Calculated properties

Task: estimate the HSE06 result for the Ge-Fe pair (Ge_Ga–Fe_Ga) in gallium nitride (total magnetic moment 5 μB for q = +1 and 4 μB for q = 0) (remark: such energies were too low in their lab check).
Answer: E_em^vert (e⁻ capture, initial q = +1) 0.49 eV, vertical photoionization energy for electron emission from charge state 0 1.57 eV, vertical luminescence energy for valence-band hole capture, initial defect charge 0 1.65 eV and vertical photoionization energy for hole emission from charge state +1 2.73 eV

Task: estimate the LAK on r2SCAN geometries result for an O atom (bonded to 3 Ga at 1.89 to 1.97 Å) in am-Ga2O3 (defect-free, melt-quenched sample 7) (remark: such values missed their lab check; a learned potential made the glass).
Answer: ¹⁷O quadrupole coupling constant (C_Q) -5.69 MHz